According to r2SCAN+rVV10, the etch step (*As)2(*AsCl)GaCl → the surface without it + GaCl(g) (GaCl leaving; once the site has reacted with 1 Cl2) on adsorbate-free GaAs(110) (1.35 nm² cell) (remark: not checked against measurements; it's only for a move to another site) has a ΔE$_{rxn}$ to the adsorbed (pre-desorption) products of 1.57 eV.
At the r2SCAN+rVV10 level, the etch step H(g) → H (on the site's own Ge), with the surface's Ge-Ge parted (the first reaction of H• near the Ge-Ge back bond of (*Ge)(*GeF)GeF2; once the site has reacted with 1 F2) on Ge(110), with one F on each top Ge atom (1.36 nm² cell) (remark: not checked against measurements) shows a reaction energy from the separated reactants to the product of -1.54 eV.
At the rev-vdW-DF2 level, the surface step Al(CH$_{3}$)$_{3}$(ads) → Al(CH$_{3}$)$_{2}$(ads) + CH$_{3}$(ads) on Al/Sc-terminated Al$_{3}$Sc(111) with a preadsorbed acac coverage of 2.5 nm⁻² (2.03 nm² cell, acac: acetylacetonate) (remark: this method puts whole depositions too far uphill; the layer rearranges into a higher form than its reference, and a lower one may exist) shows a reaction energy for separately adsorbed reactants and products of -0.54 eV.
According to r2SCAN+rVV10//rev-vdW-DF2, the decomposition of surface-bound O$_{2}$ to 2 surface-bound oxygen atoms on the Ir(100) facet (remark: not checked against measurements) has a reaction energy for separately adsorbed reactants and products of -2.42 eV.
According to RPBE//rev-vdW-DF2, the reaction CH3OH* → CH3* + OH* on Al/Cu-terminated η2-CuAl(001) (axes b < c < a) (remark: not checked against measurements) has a reaction energy for separately adsorbed reactants and products of -1.63 eV.
According to rev-vdW-DF2, the reaction CH3* → CH2* + H* on Si-terminated PtSi(011) (axes b < a < c) precovered with 3.8 CH3 per nm² (1.58 nm² cell) (remark: not checked against measurements) has a reaction energy for separately adsorbed reactants and products of 0.73 eV.
At the r2SCAN+rVV10 level, the etch step HCl(g) → Cl (on 1 Cu) + H (on 1 O), with the surface's Cu-Cu formed, and Cu-Cu parted (HCl splitting its H-Cl bond, starting over Cu and O) on adsorbate-free Cu$_{2}$O(111) (1.24 nm² cell) (remark: not checked against measurements; the surface is metastable, as it has a lower form) shows a reaction energy from separated reactants to product of -1.85 eV.
At the RPBE//r2SCAN+rVV10 level, the etch step *Ti + *NH2 + HF(g) → *Ti-F + NH3(g) (HF turning NH2 into NH3; once the site has reacted with 2 HF) on bare TiN(100) (1.16 nm² cell) (remark: not checked against measurements; other bonds change too) shows a reaction energy ΔE = E(separated products) − E(separated reactants), best site found of -0.72 eV.
According to rev-vdW-DF2, the elementary step Ni(C$_{2}$H$_{5}$)Cl* + * → Ni(C$_{2}$H$_{4}$)Cl* + H* on NiAl(100) with Al termination (remark: this method puts whole depositions too far uphill) has a reaction energy for separately adsorbed reactants and products of -0.30 eV.
At the rev-vdW-DF2//r2SCAN+rVV10 level, the reaction O-H* + O-InMe2* → (O)2InMe* + CH4 (later ligand exchange; following O-H* + InMe3 → O-InMe2* + CH4; the grafted In is bonded to one O and one OH of the surface) on hydroxylated m-HfO$_{2}$($\bar{1}$11) with 2.3 terminal and 2.3 bridging OH per nm² (1.31 nm² cell) (remark: not checked against measurements) shows a ΔE$_{rxn}$ (to separated products) of 0.49 eV, a ΔE$_{rxn}$ to the adsorbed products, prior to product desorption of 0.31 eV and a desorption energy E$_{des}$ of the gaseous product of 0.18 eV.
At the rev-vdW-DF2 level, PF$_{2}$* → PF* + F* on Al/Ru-terminated RuAl(110) (remark: not checked against measurements) shows a reaction energy for separately adsorbed reactants and products of -0.15 eV.
At the ωB97M-V//r2SCAN+rVV10 level, the etch step F2(g) → 2 F (together on its neighbour Si), with the surface's Ge-Si and Si-H parted, and Ge-H formed (the first reaction of F2 near the Ge-Si dimer bond of (*Si)2(*SiH)GeH) on Si0.5Ge0.5(100)-(2×1), with one H on each dimer atom (at a site where one Ge atom starts bonded to H at 1.54, Si at 2.40, Si at 2.41, Si at 2.44 Å, 1.22 nm² cell) (remark: not checked against measurements; one random arrangement of the alloy; other bonds change too) shows a reaction energy from the separated reactants to the product of -7.58 eV.
According to rev-vdW-DF2, the reaction Si2H6* → 2 SiH3* on Co/Si-terminated CoSi(100) precovered with 2.6 acac per nm² (1.56 nm² cell, acac: acetylacetonate) (remark: not checked against measurements; the surface itself rearranges; the layer rearranges into a higher form than its reference, and a lower one may exist; it may split as it lands) has a reaction energy for separately adsorbed reactants and products of -0.21 eV.
At the RPBE//rev-vdW-DF2 level, the CHOH* → CH* + OH* step on the ScSi(010) slab with Sc and Si in its terminating layer (bulk axis order c < a < b) (remark: not checked against measurements) shows a reaction energy for separately adsorbed reactants and products of -2.14 eV.
At the PBE0-D3(BJ) on r2SCAN+rVV10 geometries level, the reaction Se-Se + H2S → Se-SH + H-Se of one molecule with one Se-Se bond in GeSe$_{2}$ in non-crystalline form (at one 2.34 Å bond picked for a low transition state and for a low product, with the attacked Se bonded to 1 Se and 1 Ge, and the leaving Se to 1 Se and 1 Ge at an angle of 101° to the bond) (remark: the same calculation in r2SCAN+rVV10 missed its lab check on reaction energies; a learned potential made the glass; counted from a lower form of the glass) shows an E(product) − E(empty glass) − E(free molecule) of -0.20 eV.
According to rev-vdW-DF2, the reaction N2* → 2 N* on Si-terminated tetragonal WSi2(112) precovered with 14.5 Si per nm² (1.24 nm² cell) (remark: not checked against measurements; the surface itself rearranges; the layer rearranges into a lower form than its reference; an adsorbed state may be short-lived; the search may have missed a lower arrangement of the layer) has a reaction energy for separately adsorbed reactants and products of -3.13 eV.
At the rev-vdW-DF2 level, the elementary step cyclo[CH$_{2}$CH$_{2}$CH$_{2}$CH$_{2}$CH$_{2}$CH$_{2}$CH$_{2}$CH$_{2}$]* → cyclo[CH$_{2}$CH$_{2}$CH$_{2}$CH$_{2}$CH$_{2}$CH$_{2}$CH$_{2}$CH]* + H* on the Pt(111) surface (remark: not checked against measurements) shows a reaction energy for separately adsorbed reactants and products of -0.06 eV.
At the PBE0-D3(BJ) on r2SCAN+rVV10 geometries level, the reaction W-O + H2O → W-OH + H-O of one molecule with one W-O bond in amorphous WO3 (at one 1.76 Å bond picked for a low transition state, with the attacked W bonded to 5 O, and the leaving O to 2 W at an angle of 126° to the bond) (remark: the same calculation in r2SCAN+rVV10 missed its lab check on reaction energies; a learned potential made the glass; other bonds change too; its cells are open ones, with large voids; the search is unsure in glasses with a metal) shows an E(product) − E(empty glass) − E(free molecule) of -0.89 eV.
According to rev-vdW-DF2//r2SCAN+rVV10, the reaction C2H5* → H* + C2H4(g) (β-hydride elimination; the group's β H atom goes to a surface Sb atom that is three or more bonds from its site) at two bonded surface atoms (In-C2H5 and bare Sb) on otherwise clean InSb(110) (1.80 nm² cell) (remark: not checked against measurements; the initial surface has a lower form) has an energy of reaction to the separated products of 1.48 eV, a reaction energy to infinitely separated products (best site among those sampled) of 1.19 eV and a reaction energy with products still adsorbed of 1.38 eV.
At the rev-vdW-DF2//r2SCAN+rVV10 level, the reaction O-H* + O-SiH2Cl* → (O)2SiH2* + HCl (later ligand exchange; following O-H* + SiH2Cl2 → O-SiH2Cl* + HCl; the grafted Si is bonded to one O of the surface) on hydroxylated α-Al$_{2}$O$_{3}$(0001) with 15.3 bridging OH/nm² (1.37 nm² cell) (remark: not checked against measurements) shows a reaction energy to infinitely separated products (best site among those sampled) of 0.69 eV.
According to r2SCAN+rVV10//rev-vdW-DF2, the fragmentation Ta(CH$_{3}$)$_{2}$Cl$_{2}$(a) → Ta(CH$_{3}$)Cl$_{2}$(a) + CH$_{3}$(a) on (10$\bar{1}$1)-oriented ε-TaN with nitrogen termination (remark: this method puts whole depositions too far uphill) has a reaction energy for separately adsorbed reactants and products of -0.65 eV.
According to r2SCAN+rVV10//rev-vdW-DF2, the surface reaction Hf(NH$_{3}$)Br$_{2}$(ads) → Hf(HBr)(NH$_{2}$)Br(ads) on HfN(100) with Hf/N termination (remark: this method puts whole depositions too far uphill) has a reaction energy for separately adsorbed reactants and products of 1.60 eV.
At the rev-vdW-DF2//r2SCAN+rVV10 level, the etch step (*Si)2(*SiF)SiF → the surface without it + SiF2(g) (SiF2 leaving, with its neighbour's F; doped with P; P in place of a subsurface Si, two bonds from the site) on F-Si(100) surface (2×1, 1 F on each dimer atom) (1.18 nm² cell) (remark: r2SCAN+rVV10 missed its lab check on desorption; a state is metallic, and so sensitive to the k-mesh; for the first to leave a perfect terrace; for very heavy doping, and the dopant's effect is uncertain by about 0.1 eV) shows a reaction energy for infinitely separated products of 3.62 eV.
At the optB88-vdW//rev-vdW-DF2 level, the reaction Al(N(CH3)2)2(CH3O)* → Al(N(CH3)2)2* + CH3O* on Al-terminated D023-ZrAl3(110) (remark: this method puts whole depositions too far uphill) shows a reaction energy for separately adsorbed reactants and products of 0.18 eV.
At the RPBE//rev-vdW-DF2 level, hydrogen transfer from adsorbed SiH$_{3}$CH$_{3}$ to the Si-terminated (10$\bar{1}$1) surface of hexagonal MoSi$_{2}$ to form adsorbed SiH$_{2}$CH$_{3}$ (remark: not checked against measurements) shows a reaction energy for separately adsorbed reactants and products of -0.71 eV.
According to r2SCAN+rVV10, the reaction Mg-O + HF → Mg-F + H-O of one molecule with one Mg-O bond in MgAl$_{2}$O$_{4}$ in non-crystalline form (at one 2.01 Å bond picked for a low transition state, with the attacked Mg bonded to 5 O, and the leaving O to 2 Al and 1 Mg at angles of 98° and 151° to the bond) (remark: this method missed its lab check on reaction energies; a learned potential made the glass; other bonds change too; the search is unsure in glasses with a metal; the attacked bond doesn't fully break) has an E(product) − E(empty glass) − E(free molecule) of -1.07 eV.
At the rev-vdW-DF2//r2SCAN+rVV10 level, the reaction OMe* → H2C=O* + H* (ligand's decomposition on a metal; following MeOH → OMe* + H) on Ta(110) surface, no adsorbates or surface termination groups (1.23 nm² cell) (remark: not checked against measurements) shows a ΔE$_{rxn}$ of -0.22 eV and an energy of reaction to the product, lowest-energy site found of -0.56 eV.
According to PBE0-D3(BJ) on r2SCAN+rVV10 geometries, the reaction Hf-O + NH3 → Hf-NH2 + H-O of one molecule with one Hf-O bond in HfAl$_{2}$O$_{5}$ in non-crystalline form (at one 3.89 Å bond picked for a low transition state, with the attacked Hf bonded to 6 O, and the leaving O to 1 Al and 2 Hf at angles of 64°, 67° and 134° to the bond) (remark: the same calculation in r2SCAN+rVV10 missed its lab check on reaction energies; a learned potential made the glass; other bonds change too; the search is unsure in glasses with a metal; the attacked bond doesn't fully break; counted from a lower form of the glass) has an E(product) − E(empty glass) − E(free molecule) of -0.46 eV.
According to HSE06-D3(BJ)//r2SCAN+rVV10, the reaction SH* → S* + H* (decomposition of an adsorbed fragment; the group's H moves to a surface P atom that is three or more bonds from its site, and its S atom bonds to a surface In atom that is two bonds from its site) at two bonded surface atoms (In-SH and P-H) on otherwise bare InP(110) (1.47 nm² cell) (remark: not checked against measurements) has a ΔE$_{rxn}$ of 0.52 eV and an energy of reaction to the product, lowest-energy site found of 0.43 eV.
At the r2SCAN+rVV10//rev-vdW-DF2 level, the reaction Al(acac)Cl* → Al(acac)* + Cl* on Al/Cu-terminated θ-CuAl2(101) (acac: acetylacetonate) (remark: this method puts whole depositions too far uphill) shows a reaction energy for separately adsorbed reactants and products of 0.52 eV.
According to r2SCAN+rVV10//rev-vdW-DF2, the reaction cyclo[CH(O)CH2CH2CHCHCH2CH2CH]* + O* → cyclo[CCH(O)CH2CH2CHCHCH2CH2]* + OH* on Rh(100) (remark: not checked against measurements) has a reaction energy for separately adsorbed reactants and products of -0.69 eV.
At the r2SCAN on r2SCAN+rVV10 geometries level, the reaction C-C + HBr → C-Br + H-C of one molecule with one C-C bond in hydrogenated amorphous carbon (a-C:H) with 36% H (modelled as C96H54) (at one 1.58 Å bond picked for a low transition state, with the attacked C bonded to 4 C, and the leaving C to 1 H and 2 C at angles of 110° and 125° to the bond) (remark: the same calculation in r2SCAN+rVV10 missed its lab check on reaction energies; the glass is a bond-switching model) shows an E(product) − E(empty glass) − E(free molecule) of 0.59 eV.